DFT results

Q: What does r2SCAN give for Sc<sub>2</sub>ZrAs<sub>3</sub> (Pnma, orthorhombic)?
A: The formation energy from the elements is -1.51 eV per atom.

Q: What does r2SCAN give for Li<sub>4</sub>Au<sub>2</sub>CdAl (P-4m2, tetragonal)?
A: The 5d-projected local density of states at the Fermi level per eV per gold atom is 0.073, the 4d-projected local density of states at the Fermi level per eV per cadmium atom is 0.005 and the 3p-projected local density of states at the Fermi level per eV per aluminum atom is 0.73.

Q: What does r2SCAN+rVV10 give for C<sub>9</sub>H<sub>14</sub>O<sub>3</sub> (P-1, triclinic)?
A: The formation energy from the elements is -0.34 eV per atom.

Q: What does r2SCAN shifted to the HSE06 gap give for AlVO<sub>4</sub> (I-4, tetragonal)?
A: The absorption threshold for vertical transitions at α = 1 μm⁻¹ is 5.18 eV, the theoretical absorption onset relative to the band gap is 0.16 eV, the absorption threshold for vertical transitions at α = 10 μm⁻¹ is 5.22 eV, the 589 nm absorption coefficient due to k-conserving transitions is 0.00 per μm and the ideal PCE at 0.5 μm absorber thickness (direct transitions only) is 0.0 %.

Q: What does r2SCAN give for Sc<sub>2</sub>PtGa<sub>3</sub> (P3m1, trigonal)?
A: The ε<sub>2</sub>^inter(3 eV) is 15 and the ε<sub>2</sub>^inter(5 eV) is 9.9.

Q: What does r2SCAN give for Sc10C3Bi4 (I4/mmm)?
A: The unscreened Drude plasma frequency ħω_p is 2.96 eV, the lowest unscreened intraband plasma energy over electric-field directions is 1.79 eV, the lowest bulk plasmon energy is 15.02 eV, the total solar absorptance of an opaque surface is 55 %, the luminous transmittance T<sub>lum</sub> for a 10 nm thin film is 44 % and the hyperbolic bandwidth is 0.00 eV.

Q: What does r2SCAN give for GdRuB<sub>2</sub> (Pnma, orthorhombic)?
A: The Gd magnetic moment is 6.98 Bohr magnetons, the Ru magnetic moment is -0.33 Bohr magnetons and the B magnetic moment is -0.05 Bohr magnetons.

Task: estimate the r2SCAN result for CaScSn<sub>6</sub> (P4/mmm, tetragonal).
Answer: volume 25.4 A^3/atom

Q: What does r2SCAN give for Mg<sub>5</sub>Zn<sub>3</sub>In<sub>3</sub> (P1, triclinic)?
A: The average Bader charge of Mg is 1.46 e, the average Bader charge of Zn is -1.53 e and the average Bader charge of In is -0.90 e.

Q: What does r2SCAN give for La2Mg4RhPd (Amm2)?
A: The Fermi-level density of states is 0.60 per eV per atom.

Task: estimate the r2SCAN+rVV10 result for Sr<sub>2</sub>ZnInN (P2<sub>1</sub>/m, monoclinic).
Answer: real relative permittivity (n² − k²) at 633 nm 1.8 and ε″(633 nm) 8.5

Task: estimate the r2SCAN result for Ca<sub>3</sub>Mg<sub>2</sub>Pd<sub>4</sub> (C2/m, monoclinic).
Answer: reflectance at 450 nm 44 %, reflectance at 550 nm 53 %, reflectance at 633 nm 62 % and reflectance at 650 nm 63 %

Task: estimate the r2SCAN result for MgAg3Au4 (I4/mmm).
Answer: real relative permittivity (n² − k²) at 633 nm -15 and ε″(633 nm) 6.0

Q: What does r2SCAN give for La<sub>3</sub>FeZn (C2/m, monoclinic)?
A: The elastic constant C<sub>11</sub> is 58.0 GPa, the elastic constant C<sub>12</sub> is 20.0 GPa, the elastic constant C<sub>13</sub> is 27.4 GPa, the elastic constant C<sub>22</sub> is 42.7 GPa, the elastic constant C<sub>23</sub> is 25.3 GPa and the elastic constant C<sub>33</sub> is 51.4 GPa.

Q: What does r2SCAN give for KLiBi<sub>2</sub>F<sub>8</sub> (P-1, triclinic)?
A: The theoretical band gap E<sub>g</sub> is 4.57 eV.

Task: estimate the r2SCAN result for CaZn<sub>3</sub>Ge<sub>2</sub> (C2/m, monoclinic).
Answer: ε<sub>2</sub>^inter(0.5 eV) 28, ε<sub>2</sub>^inter(0.75 eV) 27, ε<sub>2</sub>^inter(1 eV) 32, ε<sub>2</sub>^inter(1.25 eV) 27, ε<sub>2</sub>^inter(1.5 eV) 26 and ε<sub>2</sub>^inter(2 eV) 30

Task: estimate the r2SCAN+rVV10 result for C<sub>19</sub>H<sub>14</sub>FN<sub>3</sub>O<sub>3</sub> (P-1, triclinic).
Answer: number of 2p electrons per carbon atom in filled states 2.7, VBM-referenced center of mass of the occupied C 2p partial DOS -4.81 eV, number of 1s electrons per hydrogen atom in filled states 0.7, VBM-referenced center of mass of the occupied H 1s partial DOS -5.56 eV, number of 2p electrons per oxygen atom in filled states 4.2 and VBM-referenced center of mass of the occupied O 2p partial DOS -3.91 eV

Task: estimate the r2SCAN result for the 99Ru Mössbauer spectrum of Co3Ru (P-6m2).
Answer: δ<sub>IS</sub> (Ru, rel. to Ru metal) 0.15 mm/s, ruthenium nuclear quadrupole coupling e²Qq 0.29 mm/s, main component V<sub>zz</sub> of the EFG tensor at Ru 3.69 ×10²¹ V/m² and η<sub>Q</sub>(Ru) 0.00

Q: What does r2SCAN+rVV10 give for C<sub>3</sub>H<sub>7</sub>O<sub>8</sub>Yb (P-1, triclinic)?
A: The theoretical smallest direct gap is 1.04 eV and the theoretical band gap including spin-orbit coupling is 0.80 eV.

Task: estimate the r2SCAN result for Sr3Ga3Si (C2/m).
Answer: formation energy from the elements -0.46 eV per atom

Q: What does r2SCAN shifted to the HSE06 gap give for ordered K<sub>0.5</sub>Na<sub>0.5</sub>C (Pnma, orthorhombic)?
A: The refractive index n<sub>a</sub> at 589 nm is 1.62, the n<sub>b</sub>(589 nm) is 1.86 and the refractive index along the c axis at 589 nm is 1.62.

Task: estimate the r2SCAN result for La2MnNi9 (P4/mmm).
Answer: unsigned quadrupole coupling constant (QCC) of Mn 3.72 MHz and highest-frequency Mn NQR line 1.12 MHz

Task: estimate the r2SCAN result for LaY3Ag4 (P4/mmm).
Answer: formation energy from the elements -0.31 eV per atom

Task: estimate the r2SCAN+U result for Bi<sub>4</sub>MnFe<sub>3</sub>O<sub>12</sub> (P1, triclinic).
Answer: effective DOS N<sub>v</sub> (T = 300 K) 3.1e+20 cm^-3, energy separation to the next valence band of the same spin 0.38 eV and E<sub>VBM</sub> − E<sub>VBM</sub>(opposite spin) 0.44 eV